When unstrained ZnSe (F-43m) is measured, the shear modulus is 29.1 GPa and the Young's modulus is 70 GPa (CVD material). Calculations on ZnSe [P63mc] (on the lattice of ZnS) with Stillinger-Weber (force field) yield a modulus of rigidity (Hill average) of 75.43 GPa, a Hill-averaged Young's modulus of 204.8 GPa, a stiffness matrix element C11 of 348.6 GPa, a stiffness matrix element C12 of 197.1 GPa, a stiffness matrix element C13 of 174.8 GPa and a stiffness matrix element C33 of 367.8 GPa.